Calculated properties

According to HSE06, Pt3Al (Pm-3m) (+1.6% biaxial strain in the (110) plane) has an average volume per atom of 14.9 Å³/atom.
According to r2SCAN, MoTa5 (Cmmm) (at 16 gigapascals) has an average volume per atom of 16.5 Å³/atom.